Relaxed structures from a DFT study of Cd on Al's site at the threading mixed (a+c) dislocation in AlN (P63mc)

They can include metastable forms and reference structures, such as a clean host or a free molecule. Learned potentials proposed many of the starting structures, and made any amorphous part.

The defect in the dipole's cell (Al335CdN336, net moment 1 μB), relaxed in r2SCAN:
672
Lattice="18.421 -18.8895 1.8583 18.7425 18.8895 -2.6399 0 0 9.9566" pbc="T T T"
N 22.891 11.659 -1.55
N 16.717 11.715 -1.48
Al 27.487 7.235 -1.402
N 19.829 11.7 -1.433
N 15.443 14.438 -1.4
Al 25.935 9.856 -1.269
N 21.56 14.38 -1.284
Al 13.495 9.944 -1.174
N 18.485 14.43 -1.245
Al 24.432 7.211 -1.079
Al 26.068 4.581 -1.038
Al 15.11 7.202 -1.01
Al 16.657 9.909 -0.951
Al 22.871 9.875 -1.003
Al 24.458 12.522 -1.022
N 20.395 17.104 -0.972
Al 18.26 7.211 -0.891
Al 21.366 7.203 -0.913
Al 19.783 9.897 -0.899
Al 15.162 12.658 -0.95
N 17.313 17.168 -0.945
Al 27.893 2.028 -0.758
Al 16.835 4.514 -0.803
Al 19.959 4.518 -0.771
Al 23.037 4.52 -0.84
Al 18.296 12.607 -0.806
Al 21.402 12.574 -0.828
Al 24.847 1.85 -0.669
Al 34.5 0.995 -0.608
Al 31.402 1.251 -0.649
Al 18.682 1.818 -0.58
Al 21.769 1.819 -0.601
Al 16.948 15.334 -0.606
Al 20.072 15.289 -0.578
Al 29.577 -0.498 -0.495
Al 23.583 -0.878 -0.381
Al 26.652 -0.804 -0.385
N 31.869 4.671 -0.289
Al 18.91 18.014 -0.265
Al 9.442 0.451 -0.074
Al 33.415 3.709 -0.076
N 7.097 4.412 -0.017
Al 28.548 -3.476 0.062
Al 6.553 0.777 0.054
Al 3.497 0.868 0.066
Al 13.179 -3.684 0.236
N 28.997 4.629 0.347
N 8.835 7.094 0.294
Al 5.432 3.536 0.389
N 10.402 9.908 0.438
Al 30.291 -6.191 0.482
N 10.376 4.266 0.473
N 27.441 7.246 0.477
N 8.717 -4.669 0.632
Al 8.622 3.43 0.599
N 11.966 7.113 0.641
N 25.897 9.88 0.615
Al 11.767 -6.375 0.711
Al 7.195 6.203 0.697
N 13.518 9.951 0.745
N 7.17 -7.277 0.791
Al 30.566 3.84 0.76
N 26.054 4.56 0.842
N 24.414 7.211 0.808
Cd 31.865 -3.556 0.855
Al 29.021 6.394 0.895
N 15.125 7.193 0.903
N 22.848 9.889 0.889
N 24.41 12.56 0.865
Al 10.255 -9.022 0.981
Al 10.272 -3.879 1
N 32.675 -1.452 1.008
N 13.68 4.408 0.957
Al 10.364 6.12 1.034
N 18.269 7.208 1.013
N 21.365 7.201 0.982
Al 27.471 9.005 1.043
N 16.661 9.925 0.957
N 19.776 9.907 1.001
N 15.151 12.691 0.969
N 27.937 1.955 1.127
N 16.856 4.494 1.105
N 19.976 4.505 1.129
N 23.046 4.507 1.052
N 18.283 12.627 1.099
N 21.37 12.599 1.069
Al 8.742 -6.417 1.203
N 5.82 -4.576 1.164
N 31.402 1.449 1.24
N 24.874 1.822 1.231
Al 11.939 8.971 1.177
N 34.511 1.064 1.296
N 12.504 1.608 1.326
N 15.609 1.76 1.311
N 18.705 1.799 1.322
N 21.793 1.801 1.299
Al 25.982 6.347 1.314
Al 13.518 11.793 1.327
N 20.02 15.326 1.323
N 16.912 15.375 1.309
N 29.565 -0.52 1.378
Al 27.623 3.747 1.399
Al 13.557 6.256 1.409
Al 15.074 9.024 1.447
Al 24.406 8.986 1.371
N 7.795 -1.971 1.497
N 20.526 -0.908 1.532
N 23.608 -0.9 1.519
N 26.672 -0.839 1.51
Al 12.163 3.436 1.536
Al 22.927 6.306 1.545
Al 22.906 11.654 1.538
N 4.728 -1.835 1.604
N 11.32 -1.335 1.631
N 14.354 -0.998 1.634
N 17.441 -0.92 1.568
Al 24.617 3.633 1.646
Al 16.714 6.314 1.591
Al 19.839 6.311 1.632
Al 18.22 9.014 1.576
Al 21.329 8.991 1.55
Al 16.689 11.731 1.584
Al 19.823 11.691 1.644
N 18.864 18.06 1.634
N 22.325 -14.388 1.713
N 19.209 -14.336 1.736
Al 7.381 -3.751 1.727
N 22.341 -3.618 1.732
Al 34.29 -0.771 1.664
Al 15.323 3.581 1.713
Al 15.284 14.471 1.71
N 19.243 -3.615 1.755
N 25.468 -3.59 1.793
Al 31.326 -0.466 1.803
N 9.416 0.483 1.789
Al 18.452 3.613 1.773
Al 21.55 3.611 1.753
N 33.387 3.801 1.796
Al 18.444 14.4 1.817
Al 21.541 14.358 1.799
N 16.155 -14.268 1.9
N 20.933 -11.685 1.875
N 24.08 -11.738 1.928
N 22.549 -9.02 1.932
N 20.938 -6.317 1.875
N 24.061 -6.321 1.908
N 16.175 -3.635 1.865
N 6.562 0.817 1.944
Al 23.376 0.918 1.94
Al 26.477 0.997 1.885
Al 29.569 1.399 1.94
Al 18.844 -17.975 1.959
N 17.836 -11.643 1.98
N 19.43 -8.991 1.961
N 25.693 -9.03 2.046
N 17.843 -6.309 1.963
Al 4.392 -3.644 1.979
N 28.656 -3.472 1.988
Al 14.13 0.832 2.008
N 3.516 0.898 1.964
Al 17.2 0.897 1.989
Al 20.285 0.906 1.974
N 16.342 -8.98 2.136
N 27.209 -6.262 2.071
N 13.153 -3.761 2.102
Al 33.041 2.022 2.057
Al 17.295 17.133 2.127
Al 20.367 17.076 2.104
Al 20.734 -15.295 2.22
N 14.779 -6.342 2.188
Al 19.019 -1.803 2.208
Al 22.103 -1.799 2.183
Al 25.196 -1.761 2.195
Al 28.3 -1.62 2.199
Al 11.175 0.52 2.175
Al 17.667 -15.254 2.309
N 14.767 -11.609 2.258
Al 15.949 -1.825 2.283
Al 9.487 -1.488 2.332
Al 6.344 -1.019 2.278
Al 3.245 -0.923 2.337
N 5.455 3.572 2.296
Al 22.474 -12.618 2.425
N 30.383 -6.132 2.416
Al 20.812 -4.507 2.376
Al 23.927 -4.498 2.395
Al 12.901 -1.971 2.395
Al 19.375 -12.579 2.458
Al 20.983 -9.902 2.513
N 13.267 -8.974 2.454
Al 19.405 -7.199 2.526
Al 22.504 -7.212 2.491
Al 17.74 -4.506 2.454
Al 27.093 -4.418 2.529
N 8.638 3.436 2.49
N 30.415 3.727 2.535
Al 17.901 -9.878 2.624
Al 24.103 -9.932 2.55
Al 25.641 -7.199 2.586
N 11.716 -6.345 2.59
Al 8.194 1.592 2.648
N 7.223 6.222 2.606
Al 16.319 -12.534 2.653
N 11.727 -11.6 2.677
Al 27.242 -9.954 2.738
Al 16.345 -7.203 2.696
Al 14.719 -4.553 2.655
Al 5.113 1.742 2.657
Al 2.033 1.804 2.666
Al 28.784 -7.132 2.832
N 10.146 -3.663 2.77
Al 31.96 4.622 2.831
N 28.955 6.37 2.776
Al 14.84 -9.855 2.886
N 10.205 -8.998 2.861
N 27.422 8.984 2.927
Al 13.295 -12.489 3.049
Al 13.296 -7.21 3.014
Al 30.308 -4.303 3
Al 7.1 4.372 3.046
N 10.419 6.122 2.956
N 8.688 -6.364 3.082
Al 11.704 -4.556 3.104
N 11.974 8.957 3.094
N 32.124 -3.373 3.228
N 25.927 6.315 3.2
N 13.551 11.79 3.243
Al 11.788 -9.856 3.272
N 27.521 3.674 3.265
N 13.585 6.24 3.319
N 24.369 8.969 3.26
N 12.143 3.447 3.428
N 22.888 6.281 3.439
Al 8.806 7.081 3.354
N 15.094 9.019 3.358
N 21.311 8.984 3.447
N 22.891 11.658 3.428
Al 10.262 -7.25 3.452
N 24.552 3.591 3.538
Al 29.082 4.63 3.458
N 16.711 6.3 3.496
N 19.816 6.294 3.531
N 18.22 9.011 3.478
Al 10.375 9.898 3.498
N 16.711 11.743 3.492
N 19.829 11.7 3.545
N 7.282 -3.666 3.593
N 34.246 -0.734 3.552
N 15.302 3.56 3.619
Al 10.418 4.292 3.557
Al 27.484 7.24 3.576
N 15.34 14.509 3.635
Al 8.835 -4.627 3.749
N 31.303 -0.485 3.669
N 18.419 3.587 3.677
N 21.504 3.579 3.652
Al 11.949 7.122 3.701
Al 25.934 9.857 3.709
N 18.481 14.423 3.722
N 21.559 14.379 3.694
N 23.328 0.879 3.842
N 26.431 0.952 3.788
N 29.531 1.34 3.83
Al 13.499 9.942 3.808
N 18.859 -17.941 3.86
Al 7.217 -7.26 3.888
N 4.325 -3.599 3.87
N 14.104 0.797 3.903
N 17.165 0.863 3.888
N 20.242 0.872 3.875
N 33.03 2.067 3.94
Al 26.065 4.583 3.941
Al 24.431 7.211 3.899
Al 32.644 -1.595 4.037
N 11.156 0.55 4.05
Al 13.656 4.451 4.018
Al 15.111 7.203 3.968
Al 16.655 9.921 4.024
Al 22.871 9.875 3.975
Al 24.458 12.522 3.956
Al 15.146 12.653 4.033
N 20.394 17.103 4.006
N 17.318 17.168 4.028
N 20.75 -15.267 4.122
N 18.979 -1.836 4.107
N 22.067 -1.833 4.084
N 25.166 -1.799 4.097
N 28.263 -1.678 4.097
Al 23.035 4.521 4.138
Al 18.259 7.214 4.087
Al 21.365 7.204 4.065
Al 19.784 9.898 4.08
N 17.672 -15.215 4.204
N 15.908 -1.864 4.179
N 9.429 -1.383 4.234
N 6.287 -0.965 4.181
N 3.19 -0.876 4.237
Al 27.886 2.039 4.226
Al 16.835 4.515 4.175
Al 19.958 4.519 4.207
Al 18.3 12.605 4.177
Al 21.403 12.572 4.151
N 22.486 -12.594 4.328
Al 5.832 -4.598 4.261
N 17.699 -4.534 4.348
N 20.784 -4.529 4.276
N 23.912 -4.52 4.301
N 12.882 -2.025 4.274
Al 31.405 1.273 4.347
Al 24.846 1.851 4.31
N 19.374 -12.557 4.354
N 20.978 -9.893 4.412
N 19.38 -7.207 4.422
N 22.496 -7.219 4.395
N 27.095 -4.444 4.443
Al 34.5 1.004 4.363
Al 12.505 1.674 4.396
Al 15.592 1.791 4.386
Al 18.683 1.819 4.398
Al 21.769 1.819 4.377
Al 16.993 15.345 4.385
Al 20.076 15.288 4.401
N 16.303 -12.505 4.539
N 17.88 -9.869 4.516
N 24.114 -9.926 4.458
N 25.653 -7.209 4.499
N 14.658 -4.588 4.539
Al 29.581 -0.476 4.485
N 8.143 1.656 4.539
Al 17.381 -17.024 4.594
N 16.303 -7.214 4.585
Al 7.742 -2.045 4.596
Al 17.425 -0.895 4.646
Al 20.506 -0.89 4.609
Al 23.587 -0.878 4.597
Al 26.659 -0.799 4.594
N 1.989 1.847 4.565
N 5.072 1.789 4.556
N 27.269 -9.963 4.653
N 28.82 -7.151 4.747
Al 4.696 -1.868 4.681
Al 11.291 -1.215 4.726
Al 14.341 -0.955 4.71
N 31.881 4.691 4.696
Al 18.914 18.016 4.716
Al 19.249 -14.367 4.819
Al 22.347 -14.417 4.788
N 14.802 -9.857 4.772
Al 19.231 -3.596 4.833
Al 22.32 -3.599 4.806
N 13.251 -12.492 4.928
N 13.24 -7.235 4.898
N 30.319 -4.311 4.887
Al 25.44 -3.564 4.86
Al 9.442 0.451 4.905
Al 33.418 3.716 4.907
Al 16.215 -14.302 4.993
Al 20.949 -11.697 4.954
Al 24.075 -11.75 4.997
Al 19.442 -8.988 5.043
Al 22.544 -9.017 5.007
Al 17.849 -6.295 5.047
Al 20.931 -6.304 4.953
Al 24.045 -6.307 4.981
N 11.621 -4.635 4.972
Al 16.174 -3.608 4.95
Al 6.553 0.776 5.032
Al 3.497 0.868 5.044
N 7.096 4.411 4.961
Al 17.873 -11.655 5.067
Al 25.673 -9.03 5.114
Al 27.184 -6.25 5.143
Al 28.606 -3.433 5.054
N 11.74 -9.875 5.154
Al 16.371 -8.976 5.225
Al 13.18 -3.684 5.213
Al 14.825 -11.624 5.35
N 10.204 -7.279 5.332
Al 14.8 -6.321 5.282
N 28.972 4.654 5.318
N 8.834 7.092 5.271
Al 5.432 3.535 5.367
N 10.4 9.898 5.411
Al 13.311 -8.984 5.549
Al 30.354 -6.162 5.473
N 10.375 4.265 5.451
N 27.435 7.254 5.456
N 8.717 -4.668 5.61
Al 8.622 3.43 5.577
N 11.966 7.11 5.619
N 25.895 9.883 5.594
Al 11.767 -6.374 5.689
Al 30.547 3.905 5.715
Al 7.194 6.202 5.674
N 13.519 9.941 5.725
Al 11.785 -11.621 5.775
N 7.17 -7.276 5.768
N 26.053 4.559 5.822
N 24.412 7.212 5.786
N 24.409 12.561 5.843
N 32.665 -1.551 5.94
N 13.68 4.407 5.935
Al 29.014 6.41 5.877
N 15.126 7.19 5.881
N 16.665 9.919 5.93
N 22.848 9.89 5.867
N 15.16 12.657 5.934
Al 10.254 -9.02 5.958
Al 10.272 -3.879 5.977
N 23.046 4.507 6.031
Al 10.364 6.119 6.011
N 18.27 7.206 5.99
N 21.364 7.201 5.961
Al 27.468 9.01 6.023
N 19.777 9.906 5.98
N 21.371 12.599 6.047
N 5.82 -4.576 6.142
N 27.941 1.956 6.109
N 16.856 4.493 6.083
N 19.976 4.504 6.107
N 18.284 12.625 6.081
Al 8.742 -6.417 6.181
Al 32.368 -3.356 6.17
N 31.439 1.374 6.243
N 24.875 1.822 6.209
Al 11.937 8.966 6.156
N 34.512 1.049 6.266
N 12.504 1.607 6.304
N 15.609 1.76 6.289
N 18.705 1.799 6.301
N 21.794 1.801 6.278
Al 25.98 6.348 6.292
Al 24.405 8.987 6.35
Al 13.517 11.782 6.31
N 20.023 15.324 6.3
N 16.932 15.376 6.273
N 29.565 -0.534 6.355
Al 27.622 3.749 6.384
Al 13.557 6.255 6.387
Al 15.076 9.02 6.425
N 17.337 -16.983 6.49
N 7.795 -1.971 6.475
N 17.441 -0.92 6.546
N 20.526 -0.908 6.51
N 23.608 -0.901 6.496
N 26.672 -0.84 6.489
Al 12.163 3.436 6.514
Al 22.927 6.306 6.523
Al 21.329 8.991 6.529
Al 22.906 11.654 6.516
N 4.727 -1.836 6.582
N 11.321 -1.335 6.609
N 14.354 -0.998 6.612
Al 34.29 -0.778 6.619
Al 24.615 3.632 6.625
Al 16.715 6.313 6.569
Al 19.839 6.31 6.61
Al 18.221 9.01 6.554
Al 16.694 11.718 6.57
Al 19.825 11.69 6.625
N 18.865 18.058 6.612
N 22.325 -14.388 6.692
N 19.211 -14.334 6.714
Al 7.381 -3.751 6.705
N 19.243 -3.614 6.732
N 22.34 -3.618 6.709
Al 15.323 3.58 6.691
Al 21.55 3.611 6.731
Al 15.305 14.438 6.685
N 16.175 -3.635 6.843
N 25.467 -3.592 6.766
Al 31.325 -0.508 6.778
N 9.416 0.483 6.767
Al 18.452 3.613 6.751
N 33.391 3.787 6.777
Al 18.448 14.399 6.809
Al 21.543 14.358 6.778
Al 18.844 -17.974 6.936
N 16.156 -14.263 6.879
N 20.934 -11.685 6.854
N 24.08 -11.738 6.906
N 19.431 -8.99 6.94
N 22.548 -9.02 6.91
N 17.843 -6.308 6.942
N 20.938 -6.316 6.853
N 24.061 -6.322 6.886
N 6.562 0.817 6.922
N 3.516 0.898 6.942
Al 23.376 0.918 6.919
Al 26.48 0.997 6.864
Al 29.589 1.398 6.91
N 17.838 -11.641 6.958
N 25.691 -9.032 7.024
Al 4.393 -3.644 6.957
N 28.653 -3.485 6.955
Al 14.13 0.832 6.986
Al 17.2 0.897 6.967
Al 20.285 0.906 6.953
Al 33.049 2.006 7.036
N 16.344 -8.978 7.114
N 27.208 -6.269 7.052
N 13.154 -3.761 7.08
Al 17.3 17.126 7.109
Al 20.369 17.075 7.083
Al 20.734 -15.295 7.198
N 14.771 -11.602 7.235
N 14.779 -6.342 7.166
Al 19.019 -1.802 7.187
Al 22.102 -1.8 7.161
Al 25.194 -1.762 7.172
Al 28.296 -1.628 7.179
Al 11.175 0.519 7.153
Al 17.668 -15.251 7.288
Al 15.949 -1.825 7.261
Al 9.487 -1.489 7.31
Al 6.344 -1.019 7.256
Al 3.245 -0.924 7.315
N 5.454 3.571 7.274
Al 19.376 -12.578 7.436
Al 22.474 -12.618 7.404
N 13.268 -8.972 7.433
N 30.39 -6.174 7.376
Al 17.741 -4.506 7.433
Al 20.812 -4.507 7.354
Al 23.925 -4.499 7.371
Al 12.901 -1.971 7.373
Al 20.983 -9.902 7.491
Al 24.102 -9.934 7.529
Al 19.405 -7.199 7.504
Al 22.503 -7.213 7.469
Al 27.086 -4.423 7.503
N 8.638 3.435 7.468
N 30.415 3.704 7.481
Al 16.321 -12.531 7.631
Al 17.902 -9.876 7.602
Al 25.639 -7.202 7.565
N 11.716 -6.344 7.568
Al 14.72 -4.552 7.633
Al 8.194 1.591 7.626
Al 5.113 1.741 7.635
Al 2.033 1.803 7.645
N 7.221 6.219 7.583
N 11.726 -11.595 7.656
Al 27.241 -9.958 7.714
Al 16.345 -7.201 7.674
N 10.146 -3.662 7.748
N 10.204 -8.996 7.839
Al 28.787 -7.144 7.804
Al 31.96 4.605 7.802
N 28.959 6.36 7.758
Al 14.842 -9.851 7.865
Al 30.341 -4.334 7.927
N 10.418 6.119 7.934
N 27.423 8.981 7.907
Al 13.299 -12.472 8.031
Al 13.297 -7.208 7.992
N 32.158 -3.471 8.005
Al 7.099 4.371 8.024
N 8.688 -6.363 8.06
Al 11.704 -4.555 8.082
N 11.97 8.952 8.074
N 27.528 3.672 8.249
N 25.929 6.313 8.178
N 24.369 8.968 8.238
N 13.529 11.793 8.23
Al 11.788 -9.851 8.25
N 13.585 6.238 8.297
Al 8.803 7.076 8.333
N 15.092 9.016 8.336
Al 10.262 -7.248 8.431
N 12.143 3.446 8.406
Al 29.098 4.615 8.443
N 22.889 6.281 8.418
N 21.312 8.983 8.425
N 34.246 -0.749 8.51
N 24.554 3.591 8.516
Al 10.418 4.291 8.536
N 16.711 6.298 8.475
N 19.817 6.292 8.51
N 18.223 9.004 8.457
Al 10.364 9.882 8.477
N 7.282 -3.666 8.571
N 31.305 -0.539 8.65
N 15.302 3.559 8.598
N 21.505 3.578 8.63
Al 8.835 -4.627 8.728
N 18.419 3.587 8.655
Al 11.948 7.12 8.68
N 18.86 -17.942 8.837
N 4.325 -3.598 8.848
N 23.328 0.879 8.82
N 26.43 0.949 8.767
N 29.534 1.314 8.795
Al 7.217 -7.257 8.866
N 14.103 0.797 8.881
N 17.165 0.863 8.867
N 20.242 0.872 8.854
N 33.03 2.048 8.915
N 11.156 0.55 9.028
Al 13.656 4.45 8.997
N 20.75 -15.267 9.1
N 18.978 -1.836 9.086
N 22.063 -1.833 9.062
N 25.158 -1.801 9.074
N 28.25 -1.696 9.077
Al 32.676 -1.602 9.066
N 17.672 -15.22 9.182
Al 5.832 -4.598 9.24
N 15.908 -1.865 9.157
N 9.429 -1.383 9.212
N 6.287 -0.964 9.159
N 3.191 -0.876 9.215
N 19.373 -12.558 9.332
N 22.485 -12.596 9.306
N 17.697 -4.535 9.326
N 20.778 -4.53 9.254
N 23.896 -4.522 9.278
N 12.881 -2.026 9.252
N 20.976 -9.895 9.391
N 24.11 -9.93 9.436
N 19.378 -7.208 9.4
N 22.491 -7.221 9.373
N 27.04 -4.458 9.415
Al 12.505 1.674 9.374
Al 15.592 1.791 9.364
N 16.302 -12.509 9.517
N 17.879 -9.87 9.494
N 25.64 -7.218 9.477
N 14.657 -4.588 9.517
N 8.143 1.656 9.517
N 1.988 1.847 9.544
N 5.072 1.789 9.534
Al 17.38 -17.03 9.571
N 27.261 -9.974 9.631
N 16.301 -7.216 9.563
Al 7.741 -2.045 9.574
Al 17.424 -0.895 9.624
Al 20.504 -0.89 9.588
N 28.788 -7.191 9.72
Al 4.697 -1.868 9.66
Al 11.291 -1.215 9.705
Al 14.34 -0.955 9.688
Al 19.249 -14.369 9.797
Al 22.346 -14.418 9.766
N 14.801 -9.861 9.751
N 30.107 -4.442 9.755
Al 19.228 -3.597 9.812
Al 22.313 -3.599 9.785
Al 25.418 -3.566 9.839
N 13.251 -12.501 9.908
Al 20.947 -11.699 9.932
N 13.239 -7.237 9.877
Al 20.929 -6.305 9.931
Al 16.173 -3.609 9.929
Al 16.216 -14.306 9.971
Al 24.074 -11.752 9.975
Al 17.872 -11.657 10.045
Al 19.441 -8.989 10.021
Al 22.542 -9.019 9.985
Al 17.848 -6.295 10.025
Al 24.038 -6.309 9.958
N 11.62 -4.636 9.951
N 11.74 -9.878 10.132
Al 25.669 -9.035 10.091
Al 27.169 -6.259 10.113
Al 16.37 -8.977 10.204
Al 14.824 -11.629 10.33
N 10.204 -7.28 10.31
Al 14.799 -6.322 10.261
Al 13.311 -8.985 10.527
Al 11.787 -11.625 10.755
N 17.334 -16.989 11.467
